DFT results

* Mo(110), with half a layer of O in threefold hollows (2×1), surface Mo atom (bonded to O and 10 Mo, and to O of the adsorbate; 1.2 Å below the adsorbate-free surface's top heavy atom; one of 2 alike) beside reacted MeSO3H (split into CH3O3S (on Mo) and H (on O)), coverage 0.89 per nm²: r2SCAN ΔSCF on r2SCAN+rVV10 geometries (remark: its lab check passed, but had no case like this; other products may be lower) BE(Mo 3d5/2) relative to the Fermi edge with single-line experimental calibration 228.06 eV, Mo 3d5/2 BE shift from the substrate signal 0.17 eV, initial-state component of the Mo 3d5/2 binding energy shift with respect to the substrate line 0.32 eV, screening component of the substrate-referenced molybdenum 3d5/2 binding-energy shift -0.15 eV
* pristine Ru(0001), Mo atom (in C12H10Mo; bonded to 10 C, and to 2 Ru of the surface) of reacted Mo(C6H6)2 (split into C12H10Mo (on Ru) and 2 × H (on Ru)), coverage 0.99 × 10¹⁴ cm⁻²: RPBE ΔSCF on r2SCAN+rVV10 geometries (remark: its lab check passed, but had no case like this; its calibration, in a metal, may not carry over; other products may be lower; less sure for a transition metal in a compound) BE(Mo 3d5/2) relative to the Fermi edge with single-line experimental calibration 227.96 eV